Simulation summary

LiAlSi (P-6m2) | r2SCAN | net magnetic moment μ: 0.0 μ_B/atom
cubic LiRh2Sn (Fm-3m) | PBE | net magnetic moment μ: 0.0 μ_B/atom
orthorhombic Al5Ga2Ge3Sb6 (Imm2) | r2SCAN | net magnetic moment μ: 0.0 μ_B/atom
rhombohedral InSe (R-3m) | r²SCAN+rVV10 | net magnetic moment μ: 0.0 μ_B/atom
beta-K2SO4-type Cs2O4Se (Pnma) | r²SCAN+rVV10 | net magnetic moment μ: 0.0 μ_B/atom
YOs2Si2 (I4/mmm) | r2SCAN | net magnetic moment μ: 0.0 μ_B/atom
tetragonal Cu3Ga8Pt (P4/mmm) | LDA | net magnetic moment μ: 0.0 μ_B/atom
orthorhombic CaGeNa2O4 (P21212) | r2SCAN | net magnetic moment μ: 0.0 μ_B/atom
triclinic ClGeH6N (P-1) | r²SCAN+rVV10 | net magnetic moment μ: 0.0 μ_B/atom
TlTaS3 (Pnma) | vdW-DF3-opt2 | net magnetic moment μ: 0.0 μ_B/atom
orthorhombic PdScZn (Cmcm) | r2SCAN | net magnetic moment μ: 0.0 μ_B/atom
monoclinic LiNpO5Si (Cc) | r2SCAN (remark: the magnetic order is undecided) | net magnetic moment μ: 0.2 μ_B/atom
tetragonal AuBa2H2 (I4/mmm) | r2SCAN | net magnetic moment μ: 0.0 μ_B/atom
hexagonal AsCuSr (P63/mmc) | HSE06 | net magnetic moment μ: 0.0 μ_B/atom
CsRbPtC2 (P-3m1) | r²SCAN+rVV10 | net magnetic moment μ: 0.0 μ_B/atom
rhombohedral GaO2Pd (R-3m) | r²SCANh | net magnetic moment μ: 0.0 μ_B/atom
orthorhombic F3MgNa (Pnma) | r²SCAN+rVV10 | net magnetic moment μ: 0.0 μ_B/atom
orthorhombic Ag2MgSb (Cmcm) | r2SCAN | net magnetic moment μ: 0.0 μ_B/atom
hexagonal B3Be3C3N (P63/mmc) | r2SCAN | net magnetic moment μ: 0.0 μ_B/atom
CsAu2Zn2 (I4/mmm) | r²SCAN+rVV10 | net magnetic moment μ: 0.0 μ_B/atom
monoclinic BiNbO4 (Cc) | r²SCAN+rVV10 | net magnetic moment μ: 0.0 μ_B/atom
rhombohedral As3BaLiZn3 (R3m) | r²SCAN+rVV10 | net magnetic moment μ: 0.0 μ_B/atom
monoclinic B2La6N7 (C2/m) | r²SCAN+rVV10 | net magnetic moment μ: 0.0 μ_B/atom
tetragonal BeS2Zn (I-42d) | r2SCAN | net magnetic moment μ: 0.0 μ_B/atom